{"compound": "NiZrMg₁₄", "space_group": "P6̄m2", "system": "neutral missing Mg atom (next to 10 Mg and 2 Zr), 32-atom supercell", "method": "DFT-r2SCAN", "D(E) averaged from about 0.4 eV below to about 0.4 eV above EF [states/eV per atom]": 0.497}